Calculated properties

Ag1 Ba1 Rh1 Sn2 in #119; r²SCAN; closest Ag–Sn contact distance: 2.70 Å; closest Rh–Sn contact distance: 2.70 Å; closest Ba–Rh contact distance: 3.69 Å
Ca4RuN4 in P-1; HSE; computed Eg (direct): 1.17 eV; computed band gap with SOC: 0.87 eV; computed minimum direct band gap with spin-orbit coupling: 1.17 eV